F-Si(100) surface (2×1, 1 F on each dimer atom), etch step (*Si)2(*SiF)SiF → the surface without it + SiF2(g) (SiF2 leaving, with its neighbour's F; biaxially strained by -2%), A_cell = 1.14 nm² by RPBE//r2SCAN+rVV10 (remark: r2SCAN+rVV10 missed its lab check on barriers; for the first to leave a perfect terrace; the products lie above the transition state; the saddle covers only part of the step) -> reaction barrier 1.98 eV, ΔE_overall (maximum of later-state minus earlier-state energy, incl. desorption) 3.27 eV
scission of the silicon–oxygen bond of Si(OH)3-OB(OH)2, a cluster model of borosilicate glass, by a pair of HF molecules in water, 3 extra explicit H2O, [preassociated etchant] = 1 M, associative mechanism by LC-ωPBE-D3(BJ)/SMD//B3LYP-D4 (remark: this method missed its lab check) -> complexation free energy at 25 °C (reactant complex minus separated reactants) 25.6 kJ mol⁻¹, free energy of activation from the separated reactants to the first transition state at 25 °C (Si–F bond formation with 3 hydrogen transfers) 59.4 kJ mol⁻¹, ΔG of the first intermediate (adduct) vs. separated reactants at 25 °C 39.0 kJ mol⁻¹, Gibbs energy ΔG of the 2nd intermediate (addition complex) relative to the infinitely separated reactants at 25 °C 35.4 kJ mol⁻¹, Gibbs free energy of TS3 (Si-O bond cleavage) relative to the separated reactants at 25 °C 47.7 kJ mol⁻¹, product-complex free energy at 25 °C, referenced to the free reactants 13.7 kJ mol⁻¹
rhodium replacing one silicon atom in the outermost layer of the (0001) surface of Ti5Si3 terminated by silicon and titanium by BEEF-vdW on rescaled rev-vdW-DF2 geometries (remark: the same calculation in rev-vdW-DF2 missed its lab check on pure metals) -> Rh_Si defect formation energy with chemical potentials from solid Rh and solid Si 0.57 eV, ΔE_seg (this site minus the equivalent site at 5.1 Å depth) -0.62 eV
H abstraction step Ir(N,N′-dimethylacetamidinate)(CO)2* → Ir(CH3NC(CH3)NCH2)(CO)2* + H* on iridium(111) at a C2H5 precoverage of 5.0 nm⁻², 1.61 nm² cell, Me-amd: N,N'-dimethylacetamidinate by harmonic transition-state theory on rev-vdW-DF2 (remark: this method missed its lab check on clean surfaces' barriers; may be too fast, as any rise to the separated fragments isn't counted) -> log₁₀ of the forward rate constant kf (s⁻¹) at 200 °C 4.9, log₁₀ of the forward rate constant kf (s⁻¹) at 300 °C 6.4, log₁₀ of the forward rate constant kf (s⁻¹) at 400 °C 7.5, log10(sr) at 300 °C, with sr the reactive sticking coefficient without blocking by the layer -4.0
vacuum-separated ZrO2 (100) slab containing 6 cation planes and constructed from the nonpolar orthorhombic structure (space group Pbcn), indices for (a, b, c) = (5.0, 5.6, 5.2) Å, substitutional NH on O sites, 1 per 29 Å² on each side by r2SCAN+rVV10 (remark: not checked against measurements; the Pbcn crystal isn't quite a minimum; it may have no barrier to the lower form; sensitive to the arrangement of H; only metastable; the k-mesh can miss a band edge) -> average bulk-based EA of the two surfaces 1.63 eV
Mg substituting for Ni at the Σ9 (221)[1-10] symmetric tilt grain boundary in CsCl-type NiAl, one solute atom per 0.74 nm² by r2SCAN (remark: not checked against measurements) -> E_seg at the most stable segregation site, relative to a substitutional site in bulk NiAl (negative if bound) -0.63 eV
a-InGaO (In:Ga = 1:5), O atom (bonded to 1 In and 2 Ga at 1.87 to 2.09 Å), defect-free quenched configuration #5 by LAK on r2SCAN geometries (remark: such values missed their lab check; a learned potential made the glass) -> NQCC C_Q for ¹⁷O 4.36 MHz
HfO2 (Pca21), Al on Hf's site next to Ti on Hf's site, charge 0, spin 1/2, about C1 symmetry, nucleus: O with 1 Al at 2.01 Å, 2 Hf at 2.05 to 2.17 Å and 1 O at 2.26 Å, 2.26 Å from the atom with the most spin by DD-PBE0 on HSE06 geometries (remark: a lower, rearranged state exists; the electron may be partly the host's own) -> a_iso(¹⁷O) -55.1 MHz, ¹⁷O anisotropic HFCC A_aniso (A∥ = A_iso + 2A_aniso) -39.3 MHz, electric quadrupole interaction constant eQV_zz/h of O-17 -2.77 MHz, spin-up minus spin-down electron count in the atom's Voronoi cell 0.236 electrons
Ti-doped antipolar orthorhombic Pbca HfO2 with 6.25% of the cation sites occupied by Ti, Hf30Ti2O64 SQS supercell, one configuration, matched to the polar phase's (001) plane at 0% biaxial strain, own lowest-energy orientation by r2SCAN+rVV10 -> mean qB(Ti) 2.36 e, mean qB(Hf) 2.73 e, mean qB(O) -1.35 e
Zn2SnO4 (P4122) with 6.25% Ce substitution for Zn (1.5×10²¹ cm⁻³), ordered neutral dopants, site CN = 4 (O neighbors), undoped-host lattice (r2SCAN), site sym. 2, w/o SOC by TASK on r2SCAN geometries (remark: not checked against measurements) -> Fermi energy EF above the conduction-band minimum (CBM) 1.222 eV
8-formula-unit perovskite SrHfO3 cell containing 2 Er in place of Hf and 1 vacant O site, configuration: lowest-energy found, stress: none, space group: Pm, axes: pseudocubic (a ≤ b ≤ c) by LDA (remark: not checked against measurements) -> a-axis length 4.042 angstrom, lattice parameter b 4.073 angstrom, cell parameter along the c axis 4.081 angstrom, V/Z 67.17 Å³, average cation–anion–cation bond angle between linked octahedra 153.9 deg, max(abs(α − 90°), abs(β − 90°), abs(γ − 90°)) 0.6 deg
gallium and yttrium co-doped AlN, rocksalt phase, at 12.5% and 12.5% of the cation sites, respectively, 0 GPa, Al36Ga6Y6N48 quasirandom supercell, single configuration by r2SCAN+rVV10 -> ECN of N 5.6, mean bond length around N 2.073 angstrom
aqueous conversion of [Ce(C6H4O2)2(H2O)4]⁻ (distorted dodecahedral, doublet, ligand bound by 4 phenolic O) to [Ce(C6H4O2)2(H2O)2]⁻ (pentagonal pyramidal, doublet, ligand bound by 4 phenolic O), balanced by liquid water; ligand, in any protonation state: catecholate by r2SCAN-D4/SMD//B3LYP-D4 with no outer waters (remark: not checked against measurements; Ce's f orbital was held fixed, which can move it by several kJ/mol) -> ΔG° at 25 °C 1.4 kJ mol⁻¹
zircon-type HfSiO4, nitrogen interstitial (N(i)), μi = μi(pure element) for every species by r2SCAN with HSE06 band edges (remark: a lower state may be missing; not checked against measurements) -> formation energy with the Fermi level at midgap 5.01 eV, defect charge state q (EF at midgap) -1 e
monoclinic (P21/c) ZrO2 with La on 12.5% of the cation sites and W on 6.25% of the cation sites, stress-free, one quasi-random Zr26La4W2O64 cell by HSE06 (remark: the monoclinic phase is strongly distorted) -> mean strain-clamped static permittivity, electronic plus ionic 26.8, lowest principal low-frequency permittivity at constant strain, electronic plus ionic 19.3, intermediate principal value of the clamped static dielectric tensor 29.8, largest principal low-frequency dielectric constant, clamped (fixed strain) 31.3
clean Mo(211) surface after uptake of 1.0 N atoms/nm², reaction 1/2 N2(g) → N(surface), 0.97 nm² slab cell by RPBE//r2SCAN+rVV10 (remark: r2SCAN+rVV10 missed its lab check; r2SCAN+rVV10's magnetism here may be an artefact) -> average reaction energy from zero to this coverage -1.02 eV
amorphous mixed oxide of indium, gallium and zinc in the atomic proportions 1:3:6, O atom (bonded to 2 Ga and 1 Zn at 1.84 to 1.93 Å), defect-free quenched configuration #7 by r2SCAN with semicore states (remark: such values missed their lab check; a learned potential made the glass) -> NQCC C_Q for ¹⁷O 5.99 MHz
Co(CH3N(CH2)CH2CH2N(CH3)CH3) adsorbed on Al/Co-terminated CoAl(110) precovered with 2.2 I per nm², slab cell with a surface area of 0.91 nm² by rev-vdW-DF2 -> shortest Co-Co bond length at the adsorbate/surface interface 2.32 angstrom, shortest Co-Al distance (adsorbate Co, surface Al) 2.39 angstrom, shortest C-Co distance (adsorbate C, surface Co) 2.07 angstrom, shortest C-Al distance (adsorbate C, surface Al) 2.48 angstrom, shortest H-Co distance (adsorbate H, surface Co) 1.75 angstrom, C-H bond length of the adsorbed species 1.17 angstrom
one HF molecule on a free-standing h-BN monolayer with a pore of four hexagons fused like pyrene (16 atoms removed), each of the 10 pore-edge atoms saturated by one H, at the top of the barrier to passing through, sides of the relaxed defect inequivalent, one called upper by r2SCAN+rVV10 (remark: within the noise) -> harmonic vibrational wavenumber ν̃ of the guest, 4th highest mode, host atoms frozen 56 1/cm, harmonic vibrational wavenumber ν̃ of the guest, 5th highest mode, host atoms frozen 27 1/cm, imaginary frequency along the reaction coordinate with the sheet fixed 83 1/cm
a-GaZnO (Ga:Zn = 5:1), O atom (bonded to 3 Ga; 3.42 Å from the defect) at an O vacancy (charge +2; the missing O was bonded to 2 Ga and 1 Zn; nearest metals Ga at 2.0 Å, Ga at 2.1 Å, Zn at 2.5 Å, Ga at 3.6 Å and Zn at 3.7 Å) by HSE06 on r2SCAN geometries (remark: such values missed their lab check; a learned potential made the glass) -> NQCC C_Q for ¹⁷O 4.80 MHz
the reaction AlI3* → AlI2* + I* on Al/Rh-terminated RhAl(110) precovered with 15.8 Rh per nm², 1.01 nm² cell by harmonic transition-state theory on rev-vdW-DF2 (remark: this method missed its lab check on clean surfaces' barriers; the surface itself rearranges; a bond is so stretched that an adsorbate may be little more than its pieces; an adsorbed state may be short-lived; it may split as it lands; a ligand has nearly left the adsorbed molecule; may be too fast, as any rise to the separated fragments isn't counted) -> log₁₀ of the forward rate constant kf (s⁻¹) at 200 °C 9.3, log₁₀ of the forward rate constant kf (s⁻¹) at 300 °C 9.8, log₁₀ of the forward rate constant kf (s⁻¹) at 400 °C 10.2
Si dangling bond backed by two O and one Si near the SiO2/Si(111) interface, 1.4 Å into the amorphous SiO2 from interface 1, total charge 0, reaction: Si• + H2O → Si-OH + H by HSE06 + transition-state theory with a kT/h prefactor (remark: one path at one site in one model; the bonds that change differ from those named; the released atom ends up bonded, not free; an end point may not be fully relaxed; the path dips below its end; only one step of a longer route, starting from an intermediate; not checked against measurements) -> log10 of the ZPE-corrected reverse rate constant in s⁻¹ at 125 °C 6.3, log10 of the ZPE-corrected reverse rate constant in s⁻¹ at 400 °C 9.2
Y,V-codoped polar orthorhombic ZrO2 (Pca2₁) with 6.25% Y and 6.25% V on the cation sites, σ = 0, one Zr28Y2V2O64 SQS supercell, coherent polarization reversal with polar/spacer layer exchange by r2SCAN+rVV10 (remark: not checked against measurements; the path passes a structure below both polar states) -> barrier height for polarization switching 10.9 meV per formula unit
4H-SiC, rhodium interstitial (Rh(i)), 4H polytype, charge +1, spin 1, about C3v symmetry, nucleus: Si with 4 C at 1.88 to 1.89 Å, 3.78 Å from the atom with the most spin, mean of 3 alike by DD-PBE0 on HSE06 geometries (remark: the ground state is unsure) -> spin-up minus spin-down electron count in the atom's Voronoi cell 0.020 electrons